Simulation summary

| Crystal | Symmetry | Method | Remark | κ_ph,a (300 K, r2SCAN BTE) [W/m-K] | Phonon thermal conductivity along b at 300 K from r²SCAN Boltzmann transport calculations [W/m-K] | Lattice thermal conductivity along the c axis at 300 K (BTE, r2SCAN) [W/m-K] | Mean κ_lat at 300 K with no phonon–isotope scattering (r2SCAN phonon BTE) [W/m-K] | Lattice thermal conductivity along the most conductive direction at 300 K (BTE, r2SCAN) [W/m-K] |
|---|---|---|---|---|---|---|---|---|
| CuGeAsSe | R3m, rhombohedral | r2SCAN | without scattering by electrons; metallic, and in good metals electrons carry most of the heat; the lattice part leaves out scattering by electrons, so may be too high | 15.36 | 15.36 | 12.38 | 14.72 | 15.36 |